Computed values

1. amorphous In-Ga-Zn oxide (In:Ga:Zn = 4:2:3), O atom (bonded to 2 In and 1 Zn at 1.87 to 2.13 Å), defect-free, quenched sample 5: LAK on r2SCAN geometries (remark: such values missed their lab check; a learned potential made the glass) ¹⁷O quadrupolar coupling constant C_Q 3.85 MHz
2. monoclinic (P21/c) HfO2 with Sc on 3.12% of the cation sites and Ta on 3.12% of the cation sites, stress-free, one quasi-random Hf30ScTaO64 cell: r2SCAN+rVV10 one third of the trace of the static dielectric tensor at fixed strain 17.6, smallest principal static relative permittivity, strain-clamped 14.3, intermediate principal low-frequency dielectric constant at constant strain, ionic plus electronic 18.3, largest principal static dielectric constant at fixed strain 20.0
3. clean Ge(001)-2×1, with its top layer of Si, reaction SiHCl3(g) → SiHCl2* + Cl* (dissociative adsorption; the two halves go to facing atoms of two dimer rows) at whichever two nearby dimer atoms give the lowest path (bare Si and bare Si), 2.56 nm² cell: transition-state theory on HSE06-D3(BJ)//r2SCAN+rVV10 (remark: r2SCAN+rVV10 missed its lab check on barriers; a barrierless path may exist) log10 r (r in s⁻¹ per free site), from the gas phase at 1 Torr and 300 °C 4.4, log10 r (r in s⁻¹ per free site), from the gas phase at 1 Torr and 400 °C 3.9, log10 r (r in s⁻¹ per free site), from the gas phase at 1 Torr and 500 °C 3.6, log10 k (s⁻¹) for barrier crossing from the adsorbed state, 300 °C 10.0, log10 k (s⁻¹) for barrier crossing from the adsorbed state, 400 °C 10.3, log10 k (s⁻¹) for barrier crossing from the adsorbed state, 500 °C 10.5
4. polar Pca2₁ phase of Hf0.5Zr0.5O2 doped with N on 9.38% of anion sites and compensated by vacancies on 4.69% of O sites, unstressed, one Hf16Zr16O55N6 special quasi-random structure, single-domain, long axis labelled 1, positive 3 along the polarization relative to the fluorite parent phase: r2SCAN+rVV10 (remark: not checked against measurements; a more distorted form of the stress-free polar phase is lower) stiffness matrix element C44 72 GPa, stiffness matrix element C55 72 GPa, stiffness matrix element C66 102 GPa
5. gaseous P(tBu), name: (tert-butyl)phosphorus: ωB97M-V//ωB97X-D3(BJ) contribution of phosphorus 3p atomic orbitals to the molecular orbital that loses an electron on vertical ionization 93 %, hole-orbital RMS radius (vertical ionisation) 1.6 Å
6. a-GaZnO (Ga:Zn = 2:1), Ga atom (neighbours O at 1.89, 1.91 and 1.93 Å; nearest metal Zn at 2.81 Å; 2.07 Å from the defect) with the most spin in its sphere at an O vacancy holding one H (charge 0; as H on metal; the missing O was bonded to 2 Ga and 1 Zn; nearest metals Ga at 1.7 Å, Ga at 2.1 Å, Zn at 2.2 Å, Ga at 3.1 Å and Ga at 3.3 Å): HSE06 on r2SCAN geometries (remark: a learned potential made the glass; it may ionize in a larger cell; this form is never the stable one in HSE06) s-projected atomic spin population (PAW sphere) 0.176 electrons, p-electron spin moment of the atom within its PAW sphere 0.094 electrons, d-projected spin population within the atomic PAW sphere 0.008 electrons
7. Br⁻ formation from gas-phase CF2Br⁻ by neutral loss of CF2: ωB97M-V//ωB97X-D3(BJ) (remark: not checked against measurements) energy change on dissociation at 0 K 0.37 eV
8. Ni2Ga3 (P-3m1), (10-10) single crystal, transport along [-12-10], fully diffuse surface scattering (p = 0): r2SCAN + a Boltzmann size-effect model (remark: not checked against measurements; its bulk resistivity comes from a calculation that missed its lab check) 295 K resistivity of a 5 nm-thick film 18.3 μΩ cm, 295 K resistivity of a 10 nm-thick film 12.6 μΩ cm, 295 K resistivity of a 20 nm-thick film 9.34 μΩ cm
9. the gas-phase dissociative electron attachment e⁻ + PtI2 → PtI + I⁻: PBE0-D3(BJ)//ωB97X-D3(BJ) (remark: not checked against measurements) thermochemical threshold Eth(0 K) -0.28 eV
10. a-SiO2 with a surface OH coverage of 4.1 per nm², bis(tert-butylimido)bis(dimethylamido)molybdenum adsorbed on a full inhibitor layer of trimethoxy(propyl)silane (bound by Si(nPr)(OMe)3 + H* → SiC5H13O2* + CH4O; 2.8 per nm²), less one molecule per cell,, 1.45 nm² supercell, gas pressure 10 Pa: transition-state theory on r2SCAN+rVV10 (remark: not checked against measurements; one patch of a glass that a learned potential made; the slab has a lower form; with estimated vibrations) log10 of the equilibrium fractional coverage by the intact molecule at 250 °C, ignoring reactions -7.3
11. zinc-blende InAs (F-43m), vacancy on As's site, charge +3, no free-carrier scattering, 1e20 defects/cm³: HSE06 (partly with r2SCAN force constants) + T-matrix and Boltzmann transport (remark: the same calculation in r2SCAN missed its lab check on dopants that give free carriers; the defect's scattering is probably a little low; a lower structure may have been missed; this charge state may not be the stable one) defect contribution to the mean phonon scattering rate at 0.5 THz 0.84 ns⁻¹, defect contribution to the mean phonon scattering rate at 1 THz 26 ns⁻¹, defect contribution to the mean phonon scattering rate at 1.5 THz 110 ns⁻¹, defect contribution to the mean phonon scattering rate at 2 THz 100 ns⁻¹
12. alpha-diarsenic tritelluride, Zr at the As position (Zr_As), Wyckoff position 4i, 6-fold coordinated by Te, average bond length 2.87 Å: r2SCAN+rVV10 r_min(Zr–Te), charge state q = +1 2.85 Å, displacement of Zr from the lattice site in charge state +1 0.24 Å, r_min(Zr–As), charge state q = -1 2.86 Å, displacement of Zr from the lattice site in charge state -1 0.56 Å
13. amorphous InGaZnO4 cooled from the melt at 3 K/ps, O atom (bonded to 3 In; 3.10 Å from the defect) at an O vacancy holding one H (charge -1; as H on metal; the missing O was bonded to 1 In and 2 Ga; nearest metals Ga at 1.6 Å, In at 1.6 Å, Ga at 2.2 Å, In at 3.1 Å and Ga at 3.6 Å): LAK on r2SCAN geometries (remark: such values missed their lab check; a learned potential made the glass; metals trap two of the electrons, and in HSE06 such forms are almost never as stable as charge +1) ¹⁷O quadrupolar coupling constant C_Q 4.36 MHz
14. aqueous cleavage of the Si-H bond of Si(BH3⁻)(SiH3)(OH)-H (a cluster model of silicon with boron) by water, +3 explicit H2O, pure H2O, direct, no adduct: LC-ωPBE-D3(BJ)/SMD//B3LYP-D4 (remark: this method missed its lab check) free energy of the pre-reaction complex with respect to the isolated reactants at 25 °C 18.6 kJ mol⁻¹, Gibbs energy of the activated complex minus that of the isolated reactants at 25 °C (Si–O formation and Si–H rupture with 3-fold hydrogen transfer) 148.3 kJ mol⁻¹, G_rel of the product complex (25 °C, reference: infinitely separated reactants) -59.5 kJ mol⁻¹
15. intermediate in the aqueous oxidation of the Si-Si bond of Si(AsH2)(SiH3)(OH)-SiH3 (a cluster model of silicon with arsenic) by H2O2, 3 further explicit waters, etchant at 1 mol/L, multistep oxidation; at this point: adduct: B3LYP-D4/C-PCM Si(central)–Si(leaving) bond length 2.359 Å
16. C2H4 adsorbed on a free monolayer of MoS2, coverage 0.72 per nm², intact: HSE06-D3//r2SCAN+rVV10 (remark: not checked against measurements) adsorption energy E_ads (negative = exothermic) -0.28 eV
17. gaseous PH(NMe2)⁺, singlet, cation of: (dimethylamido)hydridophosphorus: ωB97X-D3(BJ) Hirshfeld charge of the phosphorus atom 0.51 e, Hirshfeld atomic charge of the terminal H on the P centre 0.05 e, NMe₂ fragment Hirshfeld charge 0.44 e
18. pristine GaP(110), reaction InCl(g) → InCl* (adsorption of a growth species), simulation box cross-sectional area: 1.25 nm2: r2SCAN+rVV10 (remark: charges from the smooth valence density) Bader charge of the adsorbed In atom 0.81 e, Bader charge of the adsorbed Cl atom -0.60 e
19. a-Si3N4 slab terminated by NH2 (4.3 nm⁻²) and NH (4.3 nm⁻²), tetrakis(tert-butoxo)hafnium adsorbed, 2.33 nm² supercell, gas pressure 10 Pa: transition-state theory on optB88-vdW//r2SCAN+rVV10 (remark: not checked against measurements; one patch of a glass that a learned potential made; the slab has a lower form) log10 of the equilibrium fractional coverage by the intact molecule at 250 °C, ignoring reactions -5.2
20. dissociative electron capture by gaseous TaF3(NH2) to give TaF2(NH2) + F⁻: CCSD(T)//ωB97X-D3(BJ) (remark: not checked against measurements) thermochemical threshold Eth(0 K) 2.33 eV
21. titanium disilicide (TiSi2) (Fddd), Rh diffusion by exchange with a vacancy, substituting for Ti, as a complex with a vacant Ti site, axes ordered a < b < c: r2SCAN QB(Rh, TS) from Bader charge analysis -0.91 e, transition-state rhodium magnetic moment 0.0 μB, transition-state relaxation volume 2.5 Å³, shortest Rh–Si separation in the transition-state geometry 2.45 Å, shortest Rh–Ti separation in the transition-state geometry 3.11 Å
22. a-Al2O3 with a surface OH coverage of 7.2 per nm², tetrakis(dimethylamido)hafnium adsorbed on a full inhibitor layer of acetic acid (bound by AcOH + OH* → C2H3O2* + H2O; 5.4 per nm²), less one molecule per cell,, 1.11 nm² supercell, gas pressure 10 Pa: transition-state theory on rev-vdW-DF2//r2SCAN+rVV10 (remark: not checked against measurements; one patch of a glass that a learned potential made; the reference layer relaxed to a lower form; the slab has a lower form; with estimated vibrations) log10 of the equilibrium fractional coverage by the intact molecule at 250 °C, ignoring reactions -11.2
23. gaseous ClF2⁺, cation of: chlorine difluoride: ωB97M-V//ωB97X-D3(BJ) spin degeneracy of the electronic ground state 1
24. the gas-phase ion-pair formation e⁻ + CF3OCF3 → CF3OCF2⁺ + F⁻ + e⁻, parent molecule: bis(trifluoromethyl) ether: B2GP-PLYP-D3(BJ)//ωB97X-D3(BJ) (remark: not checked against measurements) thermochemical threshold Eth(0 K) 10.06 eV